[DFT-r2SCAN] Cs₂CuAuCl₆ [I4/mmm]: direction-averaged hole mass m_h (harmonic mean) = 0.333 m_e
[MS0] AgNCS [P2₁/m] (remark: doubtful): direction-averaged hole mass m_h (harmonic mean) = 0.680 m_e
[DFT-PBEsol] RbLiTe [P4/nmm] (remark: doubtful): direction-averaged hole mass m_h (harmonic mean) = 0.737 m_e
[MS0] AgCuAl₂Se₄ [I-42m]: direction-averaged hole mass m_h (harmonic mean) = 0.428 m_e
[DFT-r2SCAN] Na₂HgF₄ [C2/m] (remark: doubtful): direction-averaged hole mass m_h (harmonic mean) = 2.786 m_e
[HSEsol] InSiS₃, 2D sheet: direction-averaged hole mass m_h (harmonic mean) = 2.586 m_e
[r2SCAN+SOC] BeAg2SnS4 [I-42m]: direction-averaged hole mass m_h (harmonic mean) = 0.467 m_e
[BEEF-vdW] ordered Zn₀.₂Cd₀.₈S₀.₈Se₀.₂ [P1]: direction-averaged hole mass m_h (harmonic mean) = 0.301 m_e